Relaxed structures from a DFT study of an O vacancy near the interface of amorphous Al2O3 on bixbyite In2O3(001)

They can include metastable forms and reference structures, such as a clean host or a free molecule. Learned potentials proposed many of the starting structures, and made any amorphous part.

A periodic cell (Al44In48O137, charge +1, net moment 1 μB), relaxed in HSE06:
229
Lattice="10.1571 0 0 0 10.1571 0 0 0 26.5713" pbc="T T T"
O 9.462 3.136 0.012
O 1.325 0.942 0.058
O 1.906 4.581 0.211
O 3.691 9.165 0.602
In 0.03 4.861 1.059
In 5.246 5.226 1.079
In 7.748 2.626 1.216
In 2.716 2.834 1.153
In 2.455 7.562 1.166
In 7.566 7.642 1.182
In 5.162 0.41 1.309
In 0.032 9.833 1.258
O 6.241 8.978 2.133
O 9.148 1.226 2.191
O 4.176 3.904 2.234
O 1.022 6.343 2.229
O 3.912 6.572 2.319
O 3.549 1.266 2.529
O 8.694 4.089 2.491
O 6.675 6.204 2.459
O 8.954 8.594 2.54
O 1.545 9.084 2.496
O 1.315 3.551 2.617
O 6.373 1.603 2.658
In 7.7 0.056 3.415
In 2.572 5.129 3.37
In 5.417 7.628 3.642
In 9.925 2.636 3.722
In 4.835 2.589 3.791
In 0.367 7.692 3.759
In 2.586 0.095 4.016
In 7.695 5.154 4.053
O 3.92 8.635 4.719
O 1.282 1.654 4.849
O 6.373 3.599 4.837
O 9.004 6.731 4.838
O 8.678 1.21 4.908
O 3.59 4.054 4.918
O 1.654 6.283 4.908
O 6.682 9.092 4.87
O 6.243 6.361 5.216
O 4.02 1.253 5.285
O 9.139 3.98 5.262
O 1.19 9.057 5.257
In 2.62 7.716 6.234
In 7.672 7.712 6.238
In 5.164 9.902 6.22
In 0.092 0.45 6.259
In 2.628 2.642 6.261
In 7.719 2.645 6.256
In 5.163 4.835 6.253
In 0.084 5.519 6.263
O 6.278 1.309 7.186
O 1.22 3.999 7.224
O 4.051 6.388 7.203
O 9.111 9.069 7.179
O 3.592 9.154 7.542
O 1.665 1.235 7.598
O 6.753 4.088 7.568
O 8.679 6.321 7.57
O 6.353 8.705 7.633
O 9.07 1.69 7.664
O 3.979 3.618 7.678
O 1.283 6.765 7.66
In 7.699 0.128 8.411
In 2.644 5.21 8.449
In 0.455 2.671 8.786
In 5.541 2.68 8.79
In 4.818 7.756 8.764
In 9.914 7.763 8.768
In 2.652 0.142 9.115
In 7.731 5.224 9.111
O 6.388 6.813 9.847
O 6.768 1.277 9.938
O 3.987 1.717 9.938
O 9.094 3.663 9.88
O 1.3 8.744 9.885
O 8.698 9.2 9.932
O 1.68 4.111 9.993
O 3.604 6.366 9.97
O 6.341 4.056 10.314
O 9.169 6.425 10.335
O 4.065 9.143 10.312
O 1.238 1.356 10.36
In 5.178 0.53 11.321
In 2.662 2.685 11.35
In 7.775 2.717 11.281
In 0.131 4.889 11.311
In 5.239 5.614 11.295
In 2.664 7.818 11.302
In 7.709 7.792 11.28
In 0.098 9.996 11.293
O 4.117 4.051 12.173
O 6.278 9.149 12.222
O 9.173 1.385 12.369
O 1.23 6.438 12.358
O 6.41 1.824 12.612
O 6.799 6.375 12.612
O 9.084 8.78 12.629
O 1.677 9.211 12.645
O 8.762 4.13 12.654
O 4.026 6.893 12.687
O 3.622 1.335 12.846
O 1.366 3.669 12.766
In 7.672 0.16 13.407
In 2.738 5.286 13.399
In 4.934 2.781 13.824
In 0.398 7.782 13.781
In 9.995 2.755 13.922
In 5.514 7.777 13.923
In 7.907 5.347 14.157
In 2.559 0.096 14.258
O 3.925 4.343 14.827
O 8.95 7.01 14.881
O 6.987 8.998 14.852
O 6.756 3.632 15.049
O 4.177 9.123 14.986
O 1.092 1.461 15.088
O 8.703 1.168 15.18
O 5.828 1.33 15.17
O 2.171 6.317 15.249
O 6.156 6.216 15.267
O 9.4 4.196 15.37
O 1.127 8.948 15.407
Al 7.291 2.069 15.758
Al 8.008 8.114 15.909
Al 4.791 0.244 16.043
Al 0.011 0.224 16.081
Al 6.03 4.772 16.215
O 3.368 1.248 16.292
Al 3.136 5.015 16.293
O 1.686 3.947 16.451
Al 1.754 7.37 16.638
Al 1.938 2.159 16.741
Al 0.126 4.823 16.747
O 9.152 9.098 16.883
O 4.671 4.153 17.162
O 0.22 6.554 17.23
O 7.066 7.68 17.334
O 7.492 4.921 17.354
O 0.649 1.14 17.531
O 7.37 2.158 17.523
O 5.673 10.048 17.498
O 3.085 6.291 17.595
O 1.475 8.598 17.949
Al 9.876 8.152 18.285
Al 8.066 3.556 18.399
O 9.839 4.024 18.385
Al 7.471 6.348 18.359
Al 5.915 8.508 18.438
O 2.452 2.856 18.535
Al 4.171 3.282 18.593
Al 6.574 0.937 18.666
O 4.244 8.277 18.937
O 5.962 6.525 19.215
Al 2.619 8.781 19.238
Al 0.787 0.748 19.26
O 5.053 1.893 19.346
Al 3.881 6.463 19.283
O 8.793 6.995 19.383
Al 1.14 3.625 19.491
O 6.888 9.5 19.524
O 9.791 9.544 19.58
O 6.977 3.999 19.704
O 4.234 4.619 19.738
O 2.48 0.29 19.758
O 7.794 1.533 19.98
O 2.255 7.293 20.088
O 0.325 2.205 20.205
Al 5.922 5.338 20.617
Al 8.294 9.914 20.587
Al 3.969 1.033 20.741
O 1.865 4.74 20.7
Al 6.552 2.632 20.842
O 4.448 6.432 21.192
Al 8.532 6.848 21.179
Al 1.586 6.377 21.408
O 3.101 2.417 21.501
Al 3.639 4.185 21.507
O 5.663 1.221 21.6
Al 9.333 2.307 21.609
O 7.279 5.776 21.698
O 7.925 8.452 21.724
O 5.478 3.951 21.785
O 3.794 9.585 21.837
O 10.03 6.206 21.901
O 9.219 0.566 21.998
O 7.79 2.972 22.109
Al 4.024 7.812 22.172
O 0.244 3.396 22.583
O 2.405 7.328 22.715
O 1.54 0.941 23.05
Al 1.915 2.785 22.97
Al 6.904 4.231 23.11
O 2.941 4.318 23.17
Al 3.08 0.142 23.285
Al 5.944 1.266 23.299
Al 9.986 5.006 23.314
Al 7.016 8.398 23.258
Al 0.024 0.075 23.393
O 5.295 7.866 23.466
O 4.249 1.29 23.918
O 6.953 10.076 23.944
O 0.223 8.591 23.966
O 8.438 4.775 24.076
O 6.228 2.749 24.206
O 6.093 5.417 24.183
O 0.957 5.81 24.413
O 8.002 7.508 24.386
Al 1.844 7.57 24.467
O 2.76 9.276 24.637
O 9.422 1.032 24.744
O 1.668 2.957 24.772
Al 4.988 6.61 24.79
Al 2.487 4.763 25.046
Al 4.694 2.617 25.128
Al 7.558 5.941 25.125
O 3.282 6.555 25.168
Al 7.897 0.349 25.421
Al 9.533 7.829 25.407
Al 0.364 2.157 25.625
O 4.181 4.141 25.771
Al 2.85 0.088 26.119
O 1.029 7.929 26.218
O 6.092 6.696 26.267
O 3.938 1.546 26.406
O 8.664 9.158 26.357
O 6.829 1.125 26.544
O 8.812 6.366 26.471

A periodic cell (Al44In48O137), relaxed in HSE06:
229
Lattice="10.1571 0 0 0 10.1571 0 0 0 26.5713" pbc="T T T"
O 9.491 3.144 0.041
O 1.363 0.978 0.073
O 1.896 4.468 0.188
O 3.727 9.225 0.599
In 0.062 4.855 1.105
In 7.761 2.632 1.204
In 2.745 2.842 1.242
In 2.542 7.579 1.177
In 7.608 7.619 1.219
In 0.07 9.821 1.246
In 5.216 0.407 1.313
In 5.942 4.725 1.28
O 6.272 8.941 2.132
O 9.176 1.228 2.194
O 4.224 3.991 2.244
O 1.062 6.356 2.21
O 3.587 1.285 2.544
O 1.582 9.112 2.513
O 8.803 4.107 2.585
O 6.778 6.223 2.576
O 3.85 6.735 2.565
O 8.998 8.594 2.564
O 6.383 1.542 2.724
O 1.388 3.582 2.691
In 7.744 0.047 3.423
In 2.654 5.188 3.392
In 9.963 2.647 3.736
In 5.428 7.629 3.674
In 4.865 2.606 3.802
In 0.422 7.695 3.755
In 2.62 0.104 4.032
In 7.784 5.17 4.14
O 3.969 8.696 4.804
O 8.713 1.217 4.927
O 1.312 1.66 4.87
O 6.415 3.613 4.852
O 1.678 6.298 4.944
O 9.064 6.759 4.886
O 6.723 9.099 4.891
O 3.634 4.069 4.951
O 4.047 1.285 5.308
O 9.184 3.979 5.341
O 6.285 6.376 5.279
O 1.217 9.067 5.276
In 5.188 9.916 6.229
In 0.118 0.457 6.269
In 7.744 2.643 6.269
In 2.656 2.658 6.27
In 5.194 4.846 6.272
In 0.127 5.54 6.293
In 2.645 7.735 6.252
In 7.7 7.731 6.259
O 6.3 1.317 7.206
O 4.073 6.399 7.228
O 9.139 9.082 7.207
O 1.256 4.011 7.251
O 1.686 1.249 7.615
O 6.775 4.087 7.59
O 8.704 6.334 7.601
O 3.613 9.167 7.58
O 9.089 1.69 7.689
O 4.003 3.63 7.706
O 1.312 6.78 7.696
O 6.375 8.723 7.659
In 7.719 0.136 8.427
In 2.669 5.218 8.466
In 0.474 2.679 8.793
In 5.557 2.683 8.801
In 4.834 7.769 8.777
In 9.929 7.769 8.787
In 2.664 0.149 9.13
In 7.745 5.229 9.122
O 9.106 3.665 9.891
O 6.398 6.814 9.859
O 1.309 8.753 9.904
O 6.778 1.278 9.958
O 4 1.721 9.952
O 1.693 4.118 10.009
O 3.618 6.373 9.99
O 8.707 9.204 9.954
O 6.354 4.059 10.329
O 4.073 9.147 10.337
O 1.246 1.361 10.376
O 9.176 6.429 10.358
In 5.183 0.533 11.335
In 7.778 2.717 11.29
In 0.135 4.888 11.317
In 5.245 5.614 11.301
In 2.671 7.823 11.313
In 7.714 7.793 11.291
In 0.106 10 11.306
In 2.669 2.687 11.358
O 4.123 4.049 12.176
O 6.282 9.147 12.232
O 9.173 1.385 12.374
O 1.231 6.439 12.362
O 6.414 1.822 12.633
O 6.798 6.378 12.619
O 9.087 8.783 12.642
O 8.757 4.13 12.656
O 4.027 6.891 12.696
O 1.679 9.208 12.655
O 1.362 3.668 12.768
O 3.621 1.33 12.854
In 7.674 0.153 13.415
In 2.736 5.285 13.393
In 4.925 2.768 13.842
In 0.395 7.773 13.789
In 9.989 2.755 13.921
In 5.509 7.774 13.934
In 7.891 5.34 14.158
In 2.557 0.091 14.27
O 3.883 4.313 14.817
O 8.933 7.006 14.877
O 6.981 8.992 14.862
O 4.167 9.105 14.997
O 1.077 1.454 15.072
O 6.737 3.616 15.057
O 8.688 1.161 15.179
O 5.806 1.308 15.195
O 2.174 6.323 15.242
O 6.132 6.195 15.261
O 9.372 4.191 15.359
O 1.112 8.947 15.404
Al 7.271 2.051 15.764
Al 8.001 8.107 15.921
Al 4.776 0.215 16.072
Al 10.153 0.217 16.072
Al 6.028 4.765 16.227
O 3.346 1.227 16.283
Al 3.109 4.995 16.285
O 1.651 3.937 16.419
Al 1.737 7.354 16.642
Al 1.92 2.153 16.728
Al 0.097 4.815 16.736
O 9.147 9.093 16.883
O 4.651 4.138 17.134
O 0.195 6.546 17.204
O 7.061 7.662 17.336
O 7.479 4.912 17.359
O 0.62 1.146 17.508
O 7.347 2.128 17.526
O 5.631 9.993 17.536
O 3.012 6.246 17.607
O 1.476 8.585 17.942
Al 9.881 8.152 18.291
Al 8.039 3.53 18.399
O 9.808 4.014 18.36
Al 7.504 6.344 18.367
O 2.432 2.859 18.496
Al 5.895 8.433 18.502
Al 4.157 3.265 18.569
Al 6.551 0.899 18.68
O 4.199 8.207 18.962
Al 0.763 0.762 19.236
O 5.036 1.885 19.336
Al 3.708 6.423 19.319
O 6.04 6.582 19.275
Al 2.593 8.794 19.265
O 8.835 6.986 19.376
Al 1.116 3.63 19.456
O 6.883 9.478 19.541
O 9.787 9.554 19.561
O 2.458 0.327 19.689
O 6.939 3.98 19.685
O 4.23 4.62 19.678
O 7.778 1.526 19.985
O 2.158 7.317 20.109
O 0.297 2.215 20.176
O 1.848 4.781 20.597
Al 5.901 5.348 20.596
Al 8.302 9.889 20.595
Al 3.921 1.038 20.739
Al 6.496 2.625 20.83
O 4.322 6.36 21.172
Al 8.542 6.833 21.172
O 3.07 2.458 21.465
Al 3.604 4.247 21.462
Al 1.59 6.365 21.466
O 5.618 1.217 21.593
Al 9.271 2.302 21.564
O 7.292 5.739 21.659
O 8.008 8.439 21.721
O 5.434 3.96 21.757
O 3.66 9.603 21.75
O 10.025 6.189 21.916
O 9.217 0.573 21.99
O 7.734 2.957 22.097
Al 4.036 7.816 22.161
O 0.172 3.407 22.529
O 2.406 7.344 22.753
Al 1.849 2.802 22.886
O 1.528 0.952 23.023
Al 6.875 4.252 23.071
O 2.767 4.416 23.053
O 5.358 8.081 23.198
Al 7.022 8.424 23.231
Al 3.059 0.12 23.259
Al 5.962 1.242 23.288
Al 9.922 4.999 23.312
Al 0.016 0.087 23.399
O 4.247 1.252 23.899
O 7.036 10.12 23.926
O 0.222 8.604 23.987
O 8.377 4.778 24.08
O 6.055 5.5 24.058
O 6.198 2.755 24.181
O 0.851 5.822 24.45
O 7.978 7.539 24.417
Al 1.857 7.616 24.503
O 1.616 2.976 24.69
O 2.74 9.308 24.653
O 9.448 1.037 24.771
Al 2.305 4.744 24.999
Al 4.658 2.597 25.055
Al 7.488 5.976 25.103
Al 4.788 5.852 25.166
O 3.181 6.527 25.256
Al 7.926 0.326 25.433
O 4.121 4.199 25.448
Al 9.537 7.81 25.42
Al 0.385 2.17 25.645
Al 2.884 0.142 26.113
O 1.035 7.964 26.262
O 3.952 1.633 26.405
O 6.074 6.322 26.375
O 8.688 9.148 26.382
O 8.798 6.377 26.482
O 6.851 1.064 26.566

A periodic cell (Al44In48O137), relaxed in HSE06:
229
Lattice="10.1571 0 0 0 10.1571 0 0 0 26.5713" pbc="T T T"
O 1.296 0.899 0.031
O 9.481 3.13 0.022
O 1.896 4.606 0.185
O 3.687 9.157 0.619
In 5.739 4.788 0.973
In 2.792 2.933 1.129
In 0.038 4.864 1.071
In 7.687 2.708 1.151
In 2.461 7.565 1.217
In 7.538 7.635 1.189
In 5.157 0.411 1.312
In 10.156 9.873 1.279
O 6.228 8.98 2.145
O 9.103 1.269 2.179
O 4.218 4.026 2.221
O 0.98 6.366 2.236
O 3.544 1.32 2.516
O 8.748 4.114 2.533
O 6.676 6.208 2.478
O 8.934 8.617 2.545
O 1.519 9.133 2.508
O 1.365 3.577 2.619
O 3.777 6.733 2.579
O 6.344 1.603 2.671
In 7.678 0.086 3.404
In 2.591 5.181 3.383
In 5.379 7.627 3.639
In 9.928 2.671 3.692
In 4.825 2.641 3.765
In 0.357 7.718 3.757
In 2.586 0.134 4.006
In 7.707 5.185 4.054
O 1.272 1.686 4.848
O 6.372 3.63 4.837
O 3.929 8.715 4.78
O 8.675 1.236 4.907
O 3.588 4.083 4.933
O 1.628 6.309 4.94
O 8.999 6.764 4.855
O 6.684 9.124 4.881
O 6.24 6.391 5.237
O 4.017 1.306 5.284
O 9.139 4.002 5.288
O 1.181 9.088 5.261
In 0.08 0.479 6.243
In 7.715 2.667 6.24
In 5.161 4.86 6.247
In 2.611 7.749 6.228
In 7.66 7.744 6.23
In 5.154 9.934 6.207
In 2.623 2.671 6.251
In 0.077 5.546 6.265
O 6.272 1.333 7.19
O 1.218 4.024 7.236
O 4.044 6.413 7.209
O 9.107 9.097 7.188
O 1.658 1.261 7.601
O 6.748 4.106 7.574
O 8.672 6.352 7.583
O 6.347 8.734 7.644
O 3.585 9.178 7.564
O 9.061 1.712 7.67
O 3.974 3.644 7.689
O 1.282 6.792 7.68
In 7.694 0.149 8.403
In 2.639 5.234 8.444
In 0.451 2.69 8.777
In 5.536 2.698 8.78
In 4.811 7.778 8.757
In 9.905 7.786 8.764
In 2.644 0.161 9.112
In 7.726 5.242 9.105
O 6.764 1.292 9.942
O 3.985 1.732 9.941
O 9.092 3.68 9.883
O 6.379 6.828 9.85
O 1.291 8.763 9.896
O 8.689 9.22 9.94
O 1.678 4.13 10
O 3.6 6.382 9.978
O 6.34 4.07 10.319
O 9.163 6.441 10.345
O 4.058 9.159 10.325
O 1.231 1.374 10.365
In 5.177 0.541 11.315
In 2.658 2.7 11.344
In 7.77 2.728 11.275
In 0.127 4.902 11.307
In 5.232 5.627 11.287
In 2.66 7.831 11.3
In 7.703 7.804 11.275
In 0.093 10.009 11.29
O 4.115 4.061 12.174
O 6.274 9.159 12.226
O 9.168 1.395 12.373
O 1.227 6.446 12.362
O 6.41 1.832 12.614
O 6.794 6.385 12.615
O 9.079 8.79 12.633
O 1.671 9.22 12.649
O 8.76 4.137 12.655
O 4.02 6.901 12.691
O 3.617 1.344 12.849
O 1.365 3.677 12.77
In 7.667 0.164 13.407
In 2.737 5.292 13.398
In 4.93 2.783 13.821
In 0.392 7.789 13.779
In 9.995 2.759 13.918
In 5.513 7.777 13.92
In 7.901 5.347 14.154
In 2.558 0.1 14.258
O 3.923 4.34 14.825
O 8.947 7.009 14.88
O 6.984 8.996 14.855
O 6.754 3.627 15.048
O 4.174 9.119 14.984
O 1.086 1.461 15.088
O 8.699 1.161 15.182
O 5.824 1.325 15.169
O 6.152 6.209 15.268
O 2.174 6.313 15.25
O 9.395 4.192 15.368
O 1.124 8.947 15.406
Al 7.287 2.064 15.756
Al 8.004 8.109 15.91
Al 4.79 0.237 16.042
Al 0.008 0.217 16.08
Al 6.029 4.765 16.217
O 3.365 1.239 16.285
Al 3.135 5.005 16.293
O 1.682 3.939 16.446
Al 1.756 7.357 16.643
Al 1.936 2.151 16.741
Al 0.122 4.812 16.746
O 9.151 9.09 16.882
O 4.669 4.139 17.159
O 0.22 6.543 17.225
O 7.066 7.668 17.333
O 7.492 4.91 17.353
O 0.649 1.127 17.529
O 7.364 2.148 17.519
O 5.673 10.033 17.494
O 3.085 6.277 17.593
O 1.474 8.586 17.948
Al 9.874 8.14 18.285
Al 8.063 3.54 18.4
O 9.835 4.009 18.378
Al 7.468 6.335 18.361
Al 5.911 8.492 18.439
O 2.451 2.842 18.524
Al 4.17 3.268 18.593
Al 6.572 0.924 18.666
O 4.239 8.264 18.93
O 5.957 6.513 19.209
Al 2.614 8.761 19.245
Al 0.788 0.73 19.259
O 5.049 1.874 19.337
Al 3.877 6.45 19.29
O 8.795 6.982 19.376
Al 1.138 3.609 19.486
O 6.887 9.486 19.52
O 9.789 9.53 19.575
O 6.972 3.988 19.699
O 4.234 4.605 19.736
O 2.478 0.271 19.758
O 7.793 1.522 19.969
O 2.247 7.266 20.076
O 0.321 2.188 20.194
Al 5.921 5.33 20.625
Al 8.293 9.898 20.59
Al 3.974 1.006 20.746
O 1.865 4.725 20.677
Al 6.554 2.623 20.843
O 4.45 6.426 21.185
Al 8.54 6.834 21.177
Al 1.595 6.354 21.414
O 3.102 2.393 21.486
Al 3.636 4.155 21.498
O 5.673 1.2 21.586
Al 9.337 2.29 21.606
O 7.281 5.771 21.687
O 7.931 8.436 21.717
O 5.478 3.934 21.781
O 3.802 9.559 21.835
O 10.034 6.184 21.889
O 9.222 0.55 21.991
O 7.795 2.96 22.099
Al 4.039 7.786 22.202
O 0.245 3.382 22.561
O 2.405 7.324 22.705
O 1.54 0.919 23.035
Al 1.909 2.766 22.966
Al 6.906 4.189 23.136
O 2.917 4.306 23.133
Al 3.074 0.111 23.285
Al 5.953 1.219 23.289
Al 9.988 4.986 23.311
Al 7.033 8.358 23.263
Al 0.02 0.062 23.402
O 5.314 7.83 23.48
O 4.258 1.253 23.892
O 6.968 10.04 23.931
O 0.232 8.584 23.973
O 8.444 4.745 24.075
O 6.236 2.703 24.19
O 6.105 5.384 24.191
O 0.962 5.795 24.39
O 8.036 7.473 24.373
Al 1.86 7.546 24.477
O 2.773 9.254 24.641
O 9.408 1.029 24.733
O 1.651 2.94 24.755
Al 5.008 6.571 24.834
Al 2.496 4.749 25.03
Al 4.693 2.557 25.111
Al 7.577 5.92 25.139
O 3.296 6.522 25.123
Al 7.899 0.318 25.424
Al 9.559 7.807 25.424
Al 0.362 2.142 25.633
O 4.141 4.069 25.707
Al 2.828 0.062 26.135
O 1.067 7.886 26.208
O 6.136 6.659 26.27
O 3.922 1.518 26.396
O 8.681 9.137 26.354
O 6.815 1.067 26.537
O 8.833 6.358 26.477
